D022 VAl3, ε_[100] = -0.8%, uniaxial by PBEsol => density of electronic states g(E) within roughly 0.2 eV on either side of the Fermi level 0.250 states/eV per atom, avg. Fermi velocity v_F 2.009 10⁵ m/s, total energy per atom referenced to zero strain 0.549 meV/atom, uniaxial stress (tension positive) -1.531 GPa
TaNb2Mo3 (space group Cmmm, no. 65) by mBEEF => density of electronic states g(E) within roughly 0.2 eV on either side of the Fermi level 0.621 states/eV per atom
Sr4MgAg (space group P4/mmm) by r2SCAN-L => density of electronic states g(E) within roughly 0.2 eV on either side of the Fermi level 1.097 states/eV per atom
Nb7Cu (space group P4/mmm, no. 123) by r2SCAN+SOC (remark: doubtful: the average over energy may be far from the value at the Fermi level itself, and can even change the other way) => density of electronic states g(E) within roughly 0.2 eV on either side of the Fermi level 0.968 states/eV per atom
Sc2NbB6 (space group P6/mmm, no. 191) by PBEsol => density of electronic states g(E) within roughly 0.2 eV on either side of the Fermi level 0.175 states/eV per atom, G_Hill 242.3 GPa, E_Hill 541.8 GPa, elastic stiffness constant C11 593.0 GPa, elastic stiffness constant C12 49.62 GPa, elastic stiffness constant C13 105.2 GPa
TaAs (space group P-62m, no. 189) by r2SCAN+D3(BJ) => density of electronic states g(E) within roughly 0.2 eV on either side of the Fermi level 0.389 states/eV per atom
La2AlSi2 (space group Immm, no. 71), constrained to the La2InSi2 lattice by PBEsol => density of electronic states g(E) within roughly 0.2 eV on either side of the Fermi level 0.794 states/eV per atom, direction-averaged Drude plasma frequency 3.279 eV, direction-averaged ρλ 18.21 10⁻¹⁶ Ω m²
V3Ru (space group Cmcm, no. 63) by r²SCAN => density of electronic states g(E) within roughly 0.2 eV on either side of the Fermi level 0.519 states/eV per atom
Ta2V3Mn (space group R-3m, no. 166) by HSE06 => density of electronic states g(E) within roughly 0.2 eV on either side of the Fermi level 0.276 states/eV per atom
CrCoGe (space group P63/mmc, no. 194) by r²SCAN => density of electronic states g(E) within roughly 0.2 eV on either side of the Fermi level 0.535 states/eV per atom, spin polarization around the Fermi energy 31.41 %, maximum site-projected spin moment 2.883 Bohr magnetons
beta-NiMn, ε_[001] = +4.5%, uniaxial by PBEsol => density of electronic states g(E) within roughly 0.2 eV on either side of the Fermi level 0.710 states/eV per atom, avg. Fermi velocity v_F 3.469 10⁵ m/s, spin polarization around the Fermi energy -57.06 %, maximum site-projected spin moment 3.442 Bohr magnetons, total energy per atom referenced to zero strain 1.649 meV/atom, uniaxial stress (tension positive) 0.807 GPa
MoP2 (space group C2/m, no. 12), 12 GPa by SCAN+rVV10 => density of electronic states g(E) within roughly 0.2 eV on either side of the Fermi level 0.166 states/eV per atom
SrCaZnGa (space group F-43m, no. 216) by AM05 => density of electronic states g(E) within roughly 0.2 eV on either side of the Fermi level 0.651 states/eV per atom
Ti4Ga3 (space group P6/mmm, no. 191) by WC => density of electronic states g(E) within roughly 0.2 eV on either side of the Fermi level 0.433 states/eV per atom
BaMgPtGe2 (space group I-4m2, no. 119) by optB88-vdW => density of electronic states g(E) within roughly 0.2 eV on either side of the Fermi level 0.420 states/eV per atom
CaIn3 (space group Pm-3m) by LDA => density of electronic states g(E) within roughly 0.2 eV on either side of the Fermi level 0.449 states/eV per atom, avg. Fermi velocity v_F 9.577 10⁵ m/s, G_Hill 27.13 GPa, E_Hill 68.66 GPa, elastic stiffness constant C11 79.35 GPa, elastic stiffness constant C12 33.50 GPa
ScInTe2 (space group P63/mmc, no. 194) by HSE03 => density of electronic states g(E) within roughly 0.2 eV on either side of the Fermi level 0.039 states/eV per atom
AgSc2Au (space group Fm-3m) by LDA => density of electronic states g(E) within roughly 0.2 eV on either side of the Fermi level 0.818 states/eV per atom, avg. Fermi velocity v_F 3.998 10⁵ m/s
NbW2Mo2C5 (space group P3m1) by HSE06 => density of electronic states g(E) within roughly 0.2 eV on either side of the Fermi level 0.219 states/eV per atom
WPt5 (space group P-62m, no. 189), 6 GPa by r²SCAN => density of electronic states g(E) within roughly 0.2 eV on either side of the Fermi level 1.011 states/eV per atom
Ni2AuGa (space group P4/mmm, no. 123) by LDA (remark: doubtful: the average over energy may be far from the value at the Fermi level itself, and can even change the other way) => density of electronic states g(E) within roughly 0.2 eV on either side of the Fermi level 0.453 states/eV per atom, avg. Fermi velocity v_F 2.237 10⁵ m/s
NbIrGe (space group P-6m2, no. 187) by PBEsol => density of electronic states g(E) within roughly 0.2 eV on either side of the Fermi level 0.316 states/eV per atom, avg. Fermi velocity v_F 4.352 10⁵ m/s, G_Hill 106.2 GPa, E_Hill 278.4 GPa, elastic stiffness constant C11 427.1 GPa, elastic stiffness constant C12 249.2 GPa
YZrCu2Ga2 (space group P-6m2) by r2SCAN+D3(BJ)+SOC => density of electronic states g(E) within roughly 0.2 eV on either side of the Fermi level 0.749 states/eV per atom
Ba2SrMg (space group F-43m, no. 216) by AM05+SOC (remark: doubtful) => density of electronic states g(E) within roughly 0.2 eV on either side of the Fermi level 1.149 states/eV per atom, avg. Fermi velocity v_F 2.470 10⁵ m/s